We ran GGA-PBEsol on Ga3In2BSb6 (Pmm2, No. 25) (remark: without LO-TO splitting) and found that its highest zone-center phonon is 445 cm-1.
We ran HSEsol on GaCuLaCa (F-43m, No. 216) and found that its calculated band gap is 0.00 eV.
When AgCuTi4 (Cmmm, No. 65) is calculated with r2SCAN+rVV10, the formation energy is -0.07 eV/atom.
We ran WC on AlPtCoMn (F-43m, No. 216) and found that its volume is 12.9 Å³/atom.
We ran r²SCAN on ScHgRbF6 (P312, No. 149) (uniaxially strained by +2.4% along [11-20]) (remark: without LO-TO splitting) and found that its highest zone-center phonon is 478 cm-1.
When GeSb4Se7 (P-3m1) is calculated with HISS, the calculated smallest direct gap is 0.492 eV.
When Al3AuMg3Si2 (P-62m, No. 189) is calculated with LDA, the calculated band gap is 0.00 eV.
We ran HSE on Cd2Cu4SiGeS8 (Pm, No. 6) and found that its volume is 19.8 Å³/atom.
We ran r²SCAN on CdZnP4 (Pc, No. 7) ([010], [001] shear strain component = +1.5%) and found that its energy relative to the unstrained cell is 0.578 meV/atom and its shear stress is 0.573 GPa.
When TiInNaF6 (P312, No. 149) is calculated with GGA-PBEsol, the elastic Debye temperature is 200.5 K.
When Li2Ca4PNSe2 (I4/mmm) is calculated with GGA-PBEsol (remark: doubtful: the cell and its end members may not have kept one structure), the energy of mixing from LiCa2NSe and LiCa2PSe in the P4/mmm structure is -18.75 meV/atom.
When InAlN2 (P-4m2, No. 115) is calculated with HSE, the calculated band gap is 2.27 eV. In the lab, Al0.5In0.5N (alloy, wurtzite, P63mc) shows an optical gap of 2.56 eV (film, sputtered on sapphire, degenerate n-type 10^20-10^21 cm-3, Burstein-Moss shifted).
We ran HSE on Mo5Ta4W3 (Imm2, No. 44) and found that its calculated band gap is 0.00 eV.
When tin sesquiselenide (P-3m1, No. 164) is calculated with r2SCAN+rVV10, the formation energy is -0.43 eV/atom.
When Bi4Se4Br3Cl (Cm, No. 8) is calculated with PET-MAD-S 1.6+D3(BJ) (machine-learned potential) (remark: without LO-TO splitting), the highest zone-center phonon is 198 cm-1.
When Ba3HfZrSnO9 (P3m1) is calculated with r²SCAN, the static dielectric constant is 28.2.
When Cd2MgSbClI2 (Pm, No. 6) is calculated with DD-r2SCANH, the calculated smallest direct gap is 2.077 eV.
When CuLa3N (P4/mmm, No. 123) is calculated with TM (remark: doubtful), the density of states within about 0.2 eV of the Fermi level is 0.829 states/eV per atom.
We ran GGA-PBEsol on IrAsS (P213, No. 198) (cell parameters taken from IrSbS) (remark: without LO-TO splitting) and found that its highest zone-center phonon is 324 cm-1.
We ran r²SCAN on ZrCdCs2O4 (I-4, No. 82) and found that its volume is 21.8 Å³/atom.
We ran TM on Mg3ZnSr3Si2 (P-62m, No. 189) and found that its formation energy is -0.28 eV/atom.
We ran AM05 on MgCaSe2 (R-3m, No. 166) and found that its formation energy is -1.68 eV/atom.
We ran PET-OMat-S (machine-learned potential) on Y4GaN5 (C2/m) and found that its shear modulus (Hill average) is 77.24 GPa, its Young's modulus (Hill average) is 198.3 GPa, its Poisson's ratio (Hill average) is 0.284, its longitudinal speed of sound in a polycrystal is 6.577 km/s, its transverse speed of sound in a polycrystal is 3.613 km/s and its elastic Debye temperature is 498.7 K.
When Mg2SeTe (R-3m, No. 166) (-1.6% isotropic strain within the (0001) plane) is calculated with WC, the energy relative to the unstrained cell is 4.203 meV/atom and the mean in-plane stress, positive in tension is -1.867 GPa.